Task: estimate the r²SCAN result for IrIn2BiO8 (Cmmm, #65).
Answer: C11 397 GPa, C12 27.0 GPa, C13 136 GPa, C22 266 GPa, C23 119 GPa and C33 394 GPa

Q: What does r2SCAN+rVV10 give for NaAs4O6At (P6/mmm, #191)?
A: The electron band mass is 0.47 m_e.

Task: estimate the r2SCAN shifted to the HSE06 gap result for CdLi2GeCl6 (R3, #146).
Answer: ordinary refractive index at 589 nm 2.01 and n (E ∥ c, λ = 589 nm) 2.00

Q: What does HSE give for LiK2RbH4 (Cmcm, #63)?
A: The calculated minimum direct band gap is 4.37 eV and the calculated SOC-corrected band gap is 4.34 eV.

Task: estimate the r²SCAN result for TaTlTeO6 (P312, #149).
Answer: basal-plane hole effective mass 1.4 m_e and effective hole mass along the crystallographic c axis 0.42 m_e

Task: estimate the r2SCAN+rVV10 result for Sn2KI5 (I4/mcm, #140).
Answer: electron band mass 0.31 m_e

Task: estimate the r2SCAN+rVV10 result for TiSnSe3 (P21/m).
Answer: calculated bandgap energy 0.00 eV

Q: What does r²SCAN give for Y10Ge3As3 (P-62m, #189)?
A: The E_form is -1.09 eV atom⁻¹.

Task: estimate the r2SCAN shifted to the HSE06 gap with spin–orbit coupling result for InTlF2 (P4mm, #99).
Answer: long-wavelength index of refraction 2.60, electronic contribution to the dielectric constant 6.74, optical constant n at 589 nm 2.98, long-wavelength birefringence 0.458, birefringence (λ = 589 nm) 0.678 and photon energy at which the direct absorption coefficient reaches 1 μm⁻¹ 1.27 eV

Q: What does r2SCAN+rVV10 shifted to the HSE06 gap give for GdRb3I6 (C2, #5)?
A: The photon energy at which the direct absorption coefficient reaches 1 μm⁻¹ is 4.46 eV, the calculated optical absorption onset relative to Eg is 0.11 eV, the photon energy at which the direct absorption coefficient reaches 10 μm⁻¹ is 5.51 eV, the optical absorption coefficient for vertical transitions at a wavelength of 589 nm is 0.00 per μm and the η_max of an ideal 0.5 μm thick solar cell (direct transitions only) is 0.0 %.

Q: What does r2SCAN+rVV10 give for SnIn2Se4 (P-42m, #111)?
A: The number of electrons in occupied 5s states per In atom is 1.0, the DOS-weighted average of E − E_VBM over occupied In 5s states is -6.86 eV, the number of electrons in occupied 5p states per In atom is 1.6, the number of electrons in occupied 5s states per Sn atom is 1.9, the DOS-weighted average of E − E_VBM over occupied Sn 5s states is -6.08 eV and the number of electrons in occupied 5p states per Sn atom is 1.6.

Task: estimate the r²SCAN result for V4Mn3Ir (Pmmm).
Answer: D(EF) with spin-orbit interaction 0.63 per eV per atom and cohesion energy calculated with SO coupling 4.62 eV atom⁻¹

Q: What does r²SCAN give for Ni2V4P3 (Amm2, #38)?
A: The average Bader volume of V is 9.7 Å^3, the average Bader volume of Ni is 10.9 Å^3 and the average Bader volume of P is 15.6 Å^3.

Task: estimate the r²SCAN result for Sc2BaO4 (Pnma, #62).
Answer: first-neighbor distance r(Sc–O) 2.06 Å and first-neighbor distance r(Ba–O) 2.64 Å

Task: estimate the r²SCAN result for CaSrGe2N4 (I-4, #82).
Answer: C11 288 GPa, C12 75.5 GPa, C13 90.8 GPa, C33 119 GPa, C44 82.0 GPa and C66 35.9 GPa

Task: estimate the r²SCAN result for SrN2O6 (Fdd2, #43).
Answer: electron effective mass along a 4.6 m_e, me*[001] 4.6 m_e and electron effective mass along b 5.1 m_e

Task: estimate the r²SCAN result for Y3Al3Si2 (Cmcm).
Answer: main component Vzz of the EFG tensor at Si 1.70 ×10²¹ V/m² and silicon electric field gradient (EFG) asymmetry parameter 0.06

Q: What does r²SCAN give for NaMgCoH6 (F-43m)?
A: The average partial charge on sodium by Bader partitioning is 0.84 e, the average partial charge on magnesium by Bader partitioning is 1.72 e, the average partial charge on cobalt by Bader partitioning is 0.20 e and the average partial charge on hydrogen by Bader partitioning is -0.46 e.

Task: estimate the r²SCAN result for AgPd6Ba2Sb (C2/m, #12).
Answer: unscreened Drude plasma energy 2.62 eV, lowest of the three principal unscreened plasma energies 2.01 eV, solar absorptivity of the opaque material 48 %, T_vis of a 10 nm film 25 %, bandwidth of hyperbolic dispersion 0.00 eV and avg. Im ε_inter for λ from 800 to 2500 nm 24

Q: What does r²SCAN give for GaCrTaC (P6_3mc, #186)?
A: The avg. Im ε_inter for λ from 800 to 2500 nm is 37.

Q: What does r2SCAN+rVV10 give for ZrUSrS6 (P-31c, #163)?
A: The volume per atom is 26.4 Å³ per atom.

Task: estimate the r2SCAN+U shifted to the HSE06 gap result for Sr6InCrB6O18 (R-3, #148).
Answer: photon energy at which the direct absorption coefficient reaches 1 μm⁻¹ 6.02 eV, calculated optical absorption onset relative to Eg 0.58 eV, photon energy at which the direct absorption coefficient reaches 10 μm⁻¹ 6.08 eV, optical absorption coefficient for vertical transitions at a wavelength of 589 nm 0.00 per μm and η_max of an ideal 0.5 μm thick solar cell (direct transitions only) 0.0 %

Q: What does r²SCAN give for Y4GeCSb (Cmcm)?
A: The avg. Im ε_inter for λ from 800 to 2500 nm is 15.

Q: What does r²SCAN give for Pd2Rh4Zr2B (I4/mmm, #139)?
A: The volume per atom is 14.6 Å³ per atom.